First-principles data

1. CuC2NH5I (P-1): HSE06+D3 average volume per atom 11 Å^3/atom